Calculated properties

formula & system & method & isotropic HFCC for ¹³C [MHz] & dipolar ¹³C hyperfine coupling constant T (A∥ = a_iso + 2T) [MHz] & net spin within the atom's Voronoi cell [electrons] \\
\hline
4H-SiC & O_C–O_C, 4H polytype, charge -1, spin 1/2, on the hexagonal site of C and the hexagonal site of C, about C1 symmetry, nucleus: C with 4 Si at 1.86 to 1.94 Å, 4.68 Å from the atom with the most spin & DD-PBE0 on HSE06 geometries & 30.9 & 2.16 & 0.025 \\